Relaxed structures from a DFT study of the reaction H2O(g) → OH* + H* (dissociative adsorption) at two neighbouring top atoms (bare C and bare C) on otherwise H-covered diamond(111)

They can include metastable forms and reference structures, such as a clean host or a free molecule. Learned potentials proposed many of the starting structures, and made any amorphous part.

A slab (C96H32O), relaxed in r2SCAN+rVV10 with the first 48 atoms held:
129
Lattice="10.0618 0 0 -5.0309 8.7138 0 0 0 22.5" pbc="T T F"
H 1.258 0.726 6
H 3.773 0.726 6
H 6.289 0.726 6
H 8.804 0.726 6
H 0 2.905 6
H 2.515 2.905 6
H 5.031 2.905 6
H 7.546 2.905 6
H -1.258 5.083 6
H 1.258 5.083 6
H 3.773 5.083 6
H 6.289 5.083 6
H -2.515 7.261 6
H 0 7.261 6
H 2.515 7.261 6
H 5.031 7.261 6
C 1.258 0.726 7.08
C 3.773 0.726 7.08
C 6.289 0.726 7.08
C 8.804 0.726 7.08
C 0 2.905 7.08
C 2.515 2.905 7.08
C 5.031 2.905 7.08
C 7.546 2.905 7.08
C -1.258 5.083 7.08
C 1.258 5.083 7.08
C 3.773 5.083 7.08
C 6.289 5.083 7.08
C -2.515 7.261 7.08
C 0 7.261 7.08
C 2.515 7.261 7.08
C 5.031 7.261 7.08
C 0 0 7.593
C 2.515 0 7.593
C 5.031 0 7.593
C 7.546 0 7.593
C -1.258 2.179 7.593
C 1.258 2.179 7.593
C 3.773 2.179 7.593
C 6.289 2.179 7.593
C -2.515 4.357 7.593
C 0 4.357 7.593
C 2.515 4.357 7.593
C 5.031 4.357 7.593
C -3.773 6.535 7.593
C -1.258 6.535 7.593
C 1.258 6.535 7.593
C 3.773 6.535 7.593
C -0.001 -0.001 9.134
C 5.031 0 9.135
C 7.546 0 9.134
C 1.257 2.179 9.136
C 3.775 2.18 9.135
C 6.289 2.178 9.135
C 8.802 2.179 9.134
C -2.515 4.357 9.135
C -0.001 4.358 9.134
C 2.516 4.358 9.135
C 5.033 4.358 9.134
C -1.258 6.535 9.135
C 1.258 6.535 9.134
C 3.773 6.535 9.135
C 6.289 6.533 9.134
C -2.515 8.712 9.135
C -0.003 1.453 9.64
C 2.516 1.452 9.634
C 5.031 1.452 9.649
C 7.546 1.452 9.648
C -1.257 3.631 9.648
C 1.255 3.633 9.642
C 3.776 3.633 9.641
C 6.289 3.631 9.648
C -2.515 5.809 9.648
C 0 5.81 9.648
C 2.516 5.81 9.648
C 5.031 5.809 9.648
C -3.773 7.984 9.639
C -1.257 7.988 9.649
C 1.258 7.988 9.647
C 3.773 7.987 9.648
C 0.001 1.451 11.207
C 2.514 1.455 11.23
C 5.031 1.452 11.198
C 7.548 1.452 11.195
C -1.256 3.63 11.196
C 1.261 3.63 11.209
C 3.771 3.629 11.207
C 6.289 3.631 11.196
C -2.515 5.81 11.196
C 0.001 5.808 11.195
C 2.516 5.81 11.196
C 5.031 5.809 11.196
C -3.772 7.989 11.205
C -1.257 7.988 11.197
C 1.258 7.987 11.194
C 3.773 7.987 11.196
C 1.255 0.724 11.579
C 2.516 2.908 11.587
C 3.779 0.723 11.696
C 6.29 0.725 11.683
C 8.802 0.723 11.689
C 0.002 2.904 11.693
C 5.032 2.902 11.688
C 7.547 2.904 11.683
C -1.257 5.083 11.683
C 1.26 5.086 11.688
C 3.772 5.086 11.687
C 6.289 5.083 11.684
C -2.512 7.261 11.689
C 0.001 7.261 11.683
C 2.515 7.262 11.683
C 5.028 7.262 11.688
H 3.791 0.714 12.797
H 6.291 0.725 12.786
H 8.801 0.722 12.79
H -0.006 2.903 12.794
H 5.036 2.901 12.79
H 7.548 2.903 12.786
H -1.257 5.083 12.786
H 1.26 5.091 12.79
H 3.772 5.09 12.789
H 6.289 5.084 12.787
H -2.512 7.261 12.791
H 0.001 7.261 12.786
H 2.516 7.263 12.786
H 5.026 7.261 12.79
H 1.211 0.732 13.543
O 1.14 0.725 14.521
H 1.686 1.467 14.796

A slab (C96H32O), relaxed in r2SCAN+rVV10 with the first 48 atoms held:
129
Lattice="10.0618 0 0 -5.0309 8.7138 0 0 0 22.5" pbc="T T F"
H 1.258 0.726 6
H 3.773 0.726 6
H 6.289 0.726 6
H 8.804 0.726 6
H 0 2.905 6
H 2.515 2.905 6
H 5.031 2.905 6
H 7.546 2.905 6
H -1.258 5.083 6
H 1.258 5.083 6
H 3.773 5.083 6
H 6.289 5.083 6
H -2.515 7.261 6
H 0 7.261 6
H 2.515 7.261 6
H 5.031 7.261 6
C 1.258 0.726 7.08
C 3.773 0.726 7.08
C 6.289 0.726 7.08
C 8.804 0.726 7.08
C 0 2.905 7.08
C 2.515 2.905 7.08
C 5.031 2.905 7.08
C 7.546 2.905 7.08
C -1.258 5.083 7.08
C 1.258 5.083 7.08
C 3.773 5.083 7.08
C 6.289 5.083 7.08
C -2.515 7.261 7.08
C 0 7.261 7.08
C 2.515 7.261 7.08
C 5.031 7.261 7.08
C 0 0 7.593
C 2.515 0 7.593
C 5.031 0 7.593
C 7.546 0 7.593
C -1.258 2.179 7.593
C 1.258 2.179 7.593
C 3.773 2.179 7.593
C 6.289 2.179 7.593
C -2.515 4.357 7.593
C 0 4.357 7.593
C 2.515 4.357 7.593
C 5.031 4.357 7.593
C -3.773 6.535 7.593
C -1.258 6.535 7.593
C 1.258 6.535 7.593
C 3.773 6.535 7.593
C -0.001 -0.001 9.134
C 5.031 0 9.135
C 7.546 0 9.134
C 1.257 2.179 9.136
C 3.775 2.179 9.135
C 6.289 2.178 9.135
C 8.802 2.179 9.134
C -2.515 4.357 9.135
C -0.001 4.358 9.134
C 2.516 4.358 9.135
C 5.033 4.358 9.134
C -1.258 6.535 9.135
C 1.258 6.535 9.134
C 3.773 6.535 9.134
C 6.289 6.533 9.134
C -2.515 8.712 9.135
C -0.003 1.453 9.64
C 2.517 1.451 9.634
C 5.031 1.452 9.649
C 7.546 1.452 9.648
C -1.257 3.631 9.648
C 1.255 3.633 9.642
C 3.776 3.633 9.641
C 6.289 3.631 9.648
C -2.515 5.809 9.648
C 0 5.81 9.648
C 2.516 5.81 9.648
C 5.031 5.809 9.648
C -3.773 7.984 9.639
C -1.257 7.988 9.649
C 1.258 7.988 9.647
C 3.773 7.987 9.648
C 0.001 1.451 11.207
C 2.514 1.455 11.23
C 5.031 1.452 11.198
C 7.548 1.452 11.195
C -1.256 3.63 11.196
C 1.261 3.63 11.209
C 3.771 3.629 11.207
C 6.289 3.631 11.196
C -2.515 5.81 11.195
C 0.001 5.808 11.195
C 2.516 5.81 11.196
C 5.031 5.809 11.195
C -3.773 7.989 11.205
C -1.257 7.988 11.197
C 1.258 7.987 11.195
C 3.773 7.987 11.195
C 1.256 0.725 11.58
C 2.516 2.908 11.587
C 3.779 0.723 11.696
C 6.29 0.726 11.683
C 8.802 0.722 11.689
C 0.002 2.904 11.693
C 5.032 2.902 11.688
C 7.547 2.904 11.683
C -1.257 5.083 11.683
C 1.26 5.086 11.688
C 3.772 5.086 11.687
C 6.289 5.083 11.683
C -2.512 7.261 11.689
C 0.001 7.261 11.683
C 2.516 7.262 11.683
C 5.027 7.261 11.688
H 3.792 0.715 12.797
H 6.292 0.725 12.786
H 8.8 0.721 12.79
H -0.005 2.904 12.794
H 5.036 2.901 12.79
H 7.548 2.903 12.786
H -1.257 5.083 12.786
H 1.26 5.091 12.79
H 3.772 5.09 12.789
H 6.288 5.085 12.786
H -2.513 7.26 12.791
H 0.001 7.261 12.786
H 2.519 7.264 12.786
H 5.025 7.26 12.79
H 1.112 0.627 13.559
O 0.921 0.488 14.51
H 1.48 1.129 14.958
